DFT results

crystal; space group; functional; result
Sr2CaYS4; #10; r²SCAN; "interband contribution to ε_2 at 3 eV 0.16; interband contribution to ε_2 at 5 eV 4.2"
AgAuIn2; #38; r²SCAN; "interband contribution to ε_2 at 0.5 eV 58; interband contribution to ε_2 at 0.75 eV 72; interband contribution to ε_2 at 1 eV 69; interband contribution to ε_2 at 1.25 eV 39; interband contribution to ε_2 at 1.5 eV 30; interband contribution to ε_2 at 2 eV 20"
Li2Rh; #191; r²SCAN; "interband contribution to ε_2 at 3 eV 11; interband contribution to ε_2 at 5 eV 2.5"
Rh2PdZn3; Cmmm; r²SCAN; "interband contribution to ε_2 at 0.5 eV 37; interband contribution to ε_2 at 0.75 eV 19; interband contribution to ε_2 at 1 eV 17; interband contribution to ε_2 at 1.25 eV 17; interband contribution to ε_2 at 1.5 eV 17; interband contribution to ε_2 at 2 eV 17"
ScMgHf2N; #123; r²SCAN; "interband contribution to ε_2 at 3 eV 12; interband contribution to ε_2 at 5 eV 5.3"
Cu3Au8Al2; #12; r²SCAN; "interband contribution to ε_2 at 0.5 eV 124; interband contribution to ε_2 at 0.75 eV 73; interband contribution to ε_2 at 1 eV 48; interband contribution to ε_2 at 1.25 eV 31; interband contribution to ε_2 at 1.5 eV 22; interband contribution to ε_2 at 2 eV 14"
Ca3BiP; #10; r2SCAN+rVV10; "interband contribution to ε_2 at 3 eV 10; interband contribution to ε_2 at 5 eV 6.8"
Ce2NbWN6; #14; r²SCAN; "interband contribution to ε_2 at 3 eV 9.6; interband contribution to ε_2 at 5 eV 8.3"
Bi2HfF11; #72; r²SCAN; "interband contribution to ε_2 at 0.5 eV 1.8; interband contribution to ε_2 at 0.75 eV 3.3; interband contribution to ε_2 at 1 eV 4.3; interband contribution to ε_2 at 1.25 eV 2.1; interband contribution to ε_2 at 1.5 eV 0.47; interband contribution to ε_2 at 2 eV 0.66"
Y4Rh3; #166; r²SCAN; "interband contribution to ε_2 at 3 eV 8.5; interband contribution to ε_2 at 5 eV 10"
ScNbPt6; P4/mmm; r²SCAN; "interband contribution to ε_2 at 3 eV 29; interband contribution to ε_2 at 5 eV 7.8"
PdPt7Bi2P2; #139; r²SCAN; "interband contribution to ε_2 at 0.5 eV 104; interband contribution to ε_2 at 0.75 eV 53; interband contribution to ε_2 at 1 eV 43; interband contribution to ε_2 at 1.25 eV 45; interband contribution to ε_2 at 1.5 eV 33; interband contribution to ε_2 at 2 eV 18"
Pt6Cu5Al; #65; r²SCAN; "interband contribution to ε_2 at 3 eV 14; interband contribution to ε_2 at 5 eV 5.4"
La2Pd5Ga5; Pmmm; r²SCAN; "interband contribution to ε_2 at 0.5 eV 106; interband contribution to ε_2 at 0.75 eV 60; interband contribution to ε_2 at 1 eV 26; interband contribution to ε_2 at 1.25 eV 17; interband contribution to ε_2 at 1.5 eV 14; interband contribution to ε_2 at 2 eV 12"
HfZrNiRh; F-43m; r²SCAN; "interband contribution to ε_2 at 0.5 eV 91; interband contribution to ε_2 at 0.75 eV 32; interband contribution to ε_2 at 1 eV 20; interband contribution to ε_2 at 1.25 eV 14; interband contribution to ε_2 at 1.5 eV 14; interband contribution to ε_2 at 2 eV 8.1"
Pd2Ag3Au6; #12; r²SCAN; "interband contribution to ε_2 at 0.5 eV 60; interband contribution to ε_2 at 0.75 eV 19; interband contribution to ε_2 at 1 eV 12; interband contribution to ε_2 at 1.25 eV 14; interband contribution to ε_2 at 1.5 eV 11; interband contribution to ε_2 at 2 eV 9.8"
MgAuZn2; #59; r²SCAN; "interband contribution to ε_2 at 3 eV 13; interband contribution to ε_2 at 5 eV 2.7"
Mg2WRh3; P4/mmm; r²SCAN; "interband contribution to ε_2 at 3 eV 13; interband contribution to ε_2 at 5 eV 8.8"
YPdGa6; #123; r²SCAN; "interband contribution to ε_2 at 3 eV 18; interband contribution to ε_2 at 5 eV 6.2"
Cu2GeS3; #44; r²SCAN; "interband contribution to ε_2 at 3 eV 5.0; interband contribution to ε_2 at 5 eV 6.5"
Y5Rh2Ge; I4/mcm; r²SCAN; "interband contribution to ε_2 at 0.5 eV 60; interband contribution to ε_2 at 0.75 eV 43; interband contribution to ε_2 at 1 eV 30; interband contribution to ε_2 at 1.25 eV 26; interband contribution to ε_2 at 1.5 eV 23; interband contribution to ε_2 at 2 eV 17"
Hf5Sn2; #63; r²SCAN; "interband contribution to ε_2 at 0.5 eV 53; interband contribution to ε_2 at 0.75 eV 41; interband contribution to ε_2 at 1 eV 32; interband contribution to ε_2 at 1.25 eV 23; interband contribution to ε_2 at 1.5 eV 22; interband contribution to ε_2 at 2 eV 20"
Mg2Ni2Al; #71; r²SCAN; "interband contribution to ε_2 at 0.5 eV 90; interband contribution to ε_2 at 0.75 eV 25; interband contribution to ε_2 at 1 eV 13; interband contribution to ε_2 at 1.25 eV 12; interband contribution to ε_2 at 1.5 eV 15; interband contribution to ε_2 at 2 eV 15"
HoB2C2; #127; r²SCAN; "interband contribution to ε_2 at 0.5 eV 18; interband contribution to ε_2 at 0.75 eV 15; interband contribution to ε_2 at 1 eV 4.8; interband contribution to ε_2 at 1.25 eV 2.3; interband contribution to ε_2 at 1.5 eV 1.3; interband contribution to ε_2 at 2 eV 5.8"